Calculated properties

Calculations on a vanadium-for-Hf substitution in CdI2-type hafnium disulfide with DD-RSH-CAM (remark: a charge may not be stable; this method missed its lab check on levels) yield a zero phonon line (hole capture at charge -2) of 1.89 eV.